Formula, Space group, System, Method, Remark, Result
Zr3Ta6B2C, C2/m, -, PET-MAD-S 1.6 (machine-learned potential), -, highest phonon frequency at q = 0 for the cell used in the calculation 730.6 cm-1; ΔE_mix vs. Cmmm ZrTa2C and Cmmm ZrTa2B -5.998 meV per atom
ordered GaP0.5As0.5, Pmc21, -, MACE-MPA-0 (machine-learned potential), -, highest phonon frequency at q = 0 for the cell used in the calculation 340.2 cm-1
ordered Ba0.5Sr0.5O, P4/mmm, -, r2SCAN, -, highest phonon frequency at q = 0 for the cell used in the calculation 285.7 cm-1
HfZrTiS2Se4, Cm, -, r2SCAN+D3(BJ), -, highest phonon frequency at q = 0 for the cell used in the calculation 320.4 cm-1
AcSeCl, F-43m, -, PBEsol, -, highest phonon frequency at q = 0 for the cell used in the calculation 193.4 cm-1
Ca2O2Br3, C2/m, -, SevenNet-l3i5 (machine-learned potential), -, highest phonon frequency at q = 0 for the cell used in the calculation 1106 cm-1
Na2AuCoO4, Cm, biaxially strained by -0.75% in the (100) plane, CHGNet 0.3.0+D3(BJ) (machine-learned potential), doubtful: it relaxed to a cell whose proportions differ from the given one's by over 8%, highest phonon frequency at q = 0 for the cell used in the calculation 552.1 cm-1; strain energy 0.386 meV per atom; average in-plane stress (σxx + σyy)/2 (tensile > 0) -0.629 GPa
Ag2Al2SSe3, C2, -, HSE06, -, highest phonon frequency at q = 0 for the cell used in the calculation 419.1 cm-1